Computed values

r2SCAN+rVV10 run on initially bare α-Al2O3(1-102), after replacing 6.6 O per nm² by 2 Br each, 1.22 nm² cell (remark: a rebuilt layer, which a real surface needn't reach; from a provisional projection) finished: mean ICOHP of the intact back bonds to O before the modification (surface Al bonded to 1 Br of the added atoms) = -4.64 eV, mean ICOHP of the intact back bonds to O after the modification (surface Al bonded to 1 Br of the added atoms) = -5.85 eV